DFT results

HSE06 on r²SCAN geometries run on amorphous In-Ga oxide (In:Ga = 3:1), O atom (neighbours Ga at 1.88 Å (which has 4 O), Ga at 1.88 Å (3 O), In at 2.13 Å (6 O); 2.85 Å from the defect) at an O vacancy (charge +1; the missing O was bonded to 2 In and 1 Ga; nearest metals Ga at 1.8 Å, In at 2.1 Å, In at 2.7 Å, In at 2.9 Å and In at 3.7 Å) (remark: a learned potential made the glass; this form is never the stable one in HSE06) finished: atomic s spin population ρ_s in the PAW sphere = 0.008 electrons, p-orbital spin population in the atom's PAW sphere = 0.060 electrons